DFT results

formula  space group  case  method  calculated least direct gap [eV]
Tl₄Ta₂S₁₁  P1̄, no. 2  on the r2SCAN+rVV10 structure  B3LYP  2.63
alpha-MnS  Fm3̄m, no. 225  on the r2SCAN structure  r2SCANh  3.24